## ZnCa3O4 (Pm-3m)
rigid-ion Morse (force field) results
remark: doubtful: the cell and its end members may not have kept one structure
enthalpy of mixing ΔH_mix from the Fm-3m end members CaO and ZnO: 124.2 meV atom⁻¹

## Hf2TaWSi2 (P-4m2)
rev-vdW-DF2 results
electronic density of states near the Fermi level (within about 0.4 eV): 0.396 states/eV per atom

## Zn3BeS4 (P-43m)
r2SCAN+D4 results
ΔHf: -1.1 eV per atom

## PtFrF6 (R-3m), +2% equibiaxial strain in (0001)
PET-MAD-S 1.6 (machine-learned potential) results
remark: doubtful: it relaxed to a cell whose proportions differ from the given one's by over 8%
volume: 19 Å3/atom

## NiB (nickel monoboride) (Cmcm), +1.5% [010]/[100] shear strain
DFT-r2SCAN results
lowest zone-centre optic mode frequency (negative when imaginary): 204.3 cm⁻¹

## YOI (yttrium oxyiodide) (Pmmn)
HSE06+D3 results
volumetric mass density: 4.702 g/cc
mean NN distance: 2.499 Å
cell length a: 3.925 Å
b: 4.160 Å
lattice parameter c: 10.03 Å
⟨d⟩ from the O site to its 4 NNs: 2.265 Å

## NiAs-type titanium monosulfide, -1.2% uniaxial strain parallel to [1-100]
WC results
theoretical band-gap energy: 0.0 eV

## SnTiHfS6 (R3)
vdW-DF2 results
remark: doubtful: the gap is so narrow that the bands may be inverted
directional harmonic mean hole mass ⟨1/mh*⟩⁻¹: 0.976 m_0

## Cd2Al2Se5 (P-3m1)
r2SCAN+D3(BJ) results
effective mass of electrons: 0.16 m_0

## W2Al (P-3m1)
HISS+SOC results
remark: without LO-TO splitting
top zone-centre optical mode: 322 cm⁻¹

## GaIr2Hf (I4/mmm), -1.6% equibiaxial strain in (001)
DFT-HSE06 results
volume: 15 Å3/atom

## Ti2C (dititanium carbide) (Fd-3m)
rMS-RPBEl results
remark: doubtful: it includes the strain energy of another functional's geometry
ΔHf: -0.7 eV per atom

## Al2Si2SO5 (Cm)
DFT-PBEsol results
εs: 9

## bismuthinite (Bi2S3) (Pnma), -1.6% uniaxial strain along [001]
r2SCAN+D3(BJ) results
theoretical Eg (direct): 1.633 eV
experiment: Bi2S3 (Pnma): smallest direct gap = 1.7 eV (electrodeposited film)

## NaCl-type indium arsenide, +2% biaxial (001) strain at constant perpendicular cell length
DFT (LDA) results
electronic density of states near the Fermi level (within about 0.2 eV): 0.616 states/eV per atom
mean Fermi velocity ⟨vF⟩: 8.170 10⁵ m/s

## ZnCuMo (P4mm)
DFT-PBEsol results
compression modulus: 175 GPa